Formula; Space group; Theory; Result
Ra3Cd2O3S2; R3m; r2SCAN+rVV10; O p character of the valence band edge 81 %
Ba2OI2; Ibam; r2SCAN; O p character of the valence band edge 63 %
Ba3Ga2O5Cl2; I4/mmm; r2SCAN; O p character of the valence band edge 95 %
Na5Ni3O8; C2/m; r2SCAN; O p character of the valence band edge 64 %
KNa2CuO2; I4mm; r2SCAN; "O p character of the valence band edge 49 %; Cu d-orbital contribution to the top of the valence band 48 %"
Ba5Bi2O9Cl2; R32; r2SCAN; O p character of the valence band edge 95 %
Ba2CdO2S; R3m; r2SCAN+rVV10; O p character of the valence band edge 75 %
alpha-manganese dioxide; -; r2SCAN; O p character of the valence band edge 65 %
scandium oxysulfide; P63/mmc; r2SCAN+rVV10; O p character of the valence band edge 8 %
sodium ferrate; Cmcm; r2SCAN; O p character of the valence band edge 70 %
BaSrOSe; P4/nmm; r2SCAN; O p character of the valence band edge 30 %
tetragonal lanthanum oxychloride; -; r2SCAN+rVV10; O p character of the valence band edge 75 %